DFT results

Calculations on orthorhombic KLaRu2O6 in Amm2, orthorhombic (+2.4% biaxial strain parallel to (001)) with PBEsol yield an energy relative to the unstrained cell of 14.73 meV/atom and a mean in-plane stress, positive in tension of 8.073 GPa.
With PET-OMat-S (machine-learned potential), we obtain for trigonal CdZnSeTe in P3m1, trigonal (biaxially strained by +1% in the (0001) plane, cell otherwise fixed) an energy relative to the unstrained cell of 1.647 meV/atom and a mean in-plane stress, positive in tension of 0.868 GPa.
Calculations on trigonal ordered Hg0.5Zn0.5Se in P3m1, trigonal (+2.4% uniaxial strain parallel to [1-100]) with Stillinger-Weber (force field) yield an energy relative to the unstrained cell of 3.247 meV/atom and a uniaxial stress, positive in tension of 1.729 GPa.
With r2SCAN, we obtain for Nb3AsP2 in C2 (+0.8% biaxial strain in the (001) plane) an energy relative to the unstrained cell of 2.544 meV/atom and a mean in-plane stress, positive in tension of 3.232 GPa.
With SevenNet-l3i5 (machine-learned potential), we obtain for tetragonal LaLuAl2O6 in I-42m, tetragonal (-2% biaxial strain parallel to (001)) an energy relative to the unstrained cell of 7.684 meV/atom and a mean in-plane stress, positive in tension of -5.917 GPa.
With PBEsol, we obtain for tetragonal CSi9 in I-4, tetragonal (sheared by +3% between the [100] and [001] axes) an energy relative to the unstrained cell of 4.392 meV/atom and a shear stress of 2.668 GPa.
Calculations on chalcopyrite ZnGeAs2 (under uniaxial strain of -3% in the [001] direction, other dimensions fixed) with PBE+D3(BJ) yield an energy relative to the unstrained cell of 6.693 meV/atom and a uniaxial stress, positive in tension of -3.179 GPa.
Calculations on rhombohedral ScGaBi2O6 in R3, rhombohedral (+1.6% uniaxial strain parallel to [11-20]) with CHGNet 0.3.0 (machine-learned potential) yield an energy relative to the unstrained cell of 0.909 meV/atom and a uniaxial stress, positive in tension of 1.397 GPa.
Calculations on monoclinic Au7Cu in C2/m, monoclinic (biaxially strained by +3% in the (100) plane, cell otherwise fixed) with EAM (force field) yield an energy relative to the unstrained cell of 28.52 meV/atom and a mean in-plane stress, positive in tension of 8.576 GPa.
Calculations on Tl3Mg in P63/mmc (+3% uniaxial strain along [11-20]) with PET-OMAD-S (machine-learned potential) yield an energy relative to the unstrained cell of 1.090 meV/atom and a uniaxial stress, positive in tension of 0.314 GPa.
Calculations on orthorhombic AlGa2N3 in Imm2, orthorhombic (+1% biaxial strain parallel to (001)) with PBEsol yield an energy relative to the unstrained cell of 1.751 meV/atom and a mean in-plane stress, positive in tension of 2.523 GPa.
Calculations on hexagonal ordered W0.5Mo0.5S2 in P-6m2, hexagonal (+1% biaxial strain parallel to (0001)) with PBE+D3(BJ) yield an energy relative to the unstrained cell of 2.995 meV/atom and a mean in-plane stress, positive in tension of 2.884 GPa.
With PBE, we obtain for an isolated sheet of CdCl2 (-0.8% in-plane biaxial strain) an energy relative to the unstrained cell of 0.676 meV/atom and a mean in-plane stress, positive in tension of -0.314 N/m.
With PET-OMAD-S (machine-learned potential), we obtain for tetragonal RhAuPb4 in I422, tetragonal (+1.6% uniaxial strain parallel to [110]) an energy relative to the unstrained cell of 1.158 meV/atom and a uniaxial stress, positive in tension of 0.993 GPa.
Calculations on hexagonal MgTe in P63mc, hexagonal (+2% uniaxial strain parallel to [11-20]) with PBEsol yield an energy relative to the unstrained cell of 1.296 meV/atom and a uniaxial stress, positive in tension of 0.619 GPa.
With PBEsol, we obtain for cubic ordered Sn0.375Si0.625 in P-43m, cubic (+1.2% uniaxial strain parallel to [111]) an energy relative to the unstrained cell of 1.379 meV/atom and a uniaxial stress, positive in tension of 1.476 GPa.
Calculations on ScIn3N4 in P3m1 (+1.6% biaxial strain in the (0001) plane) with PBEsol yield an energy relative to the unstrained cell of 5.231 meV/atom and a mean in-plane stress, positive in tension of 3.591 GPa.
With r2SCAN+D3(BJ), we obtain for monoclinic Bi2Sb4SeTe8 in Cm, monoclinic (biaxially strained by +4.5% in the (100) plane, cell otherwise fixed) an energy relative to the unstrained cell of 23.87 meV/atom and a mean in-plane stress, positive in tension of 2.260 GPa.
With PET-OMat-S (machine-learned potential), we obtain for monoclinic NiTi2S2Se2 in Cm, monoclinic (-3% uniaxial strain parallel to [100]) an energy relative to the unstrained cell of 5.585 meV/atom and a uniaxial stress, positive in tension of -3.412 GPa.
Calculations on orthorhombic CdHg2ZnTe4 in Pmm2, orthorhombic (under uniaxial strain of +2.4% in the [001] direction, other dimensions fixed) with r2SCAN yield an energy relative to the unstrained cell of 3.061 meV/atom and a uniaxial stress, positive in tension of 1.275 GPa.
Calculations on t-Te (+1.6% uniaxial strain parallel to [11-20]) with PBEsol+D3 yield an energy relative to the unstrained cell of 1.081 meV/atom and a uniaxial stress, positive in tension of 0.592 GPa.
Calculations on monoclinic In4Ga2P3As3 in Cm, monoclinic (-1% biaxial strain parallel to (001)) with PBE yield an energy relative to the unstrained cell of 1.949 meV/atom and a mean in-plane stress, positive in tension of -1.179 GPa.
Calculations on rhombohedral ordered Hf0.8Zr0.2C in R-3m, rhombohedral (-1% biaxial strain parallel to (0001)) with PET-OMat-S (machine-learned potential) yield an energy relative to the unstrained cell of 3.846 meV/atom and a mean in-plane stress, positive in tension of -4.943 GPa.
Calculations on orthorhombic La2YAl3O9 in Cmmm, orthorhombic (+2% biaxial strain parallel to (001)) with PBE yield an energy relative to the unstrained cell of 9.095 meV/atom and a mean in-plane stress, positive in tension of 6.772 GPa.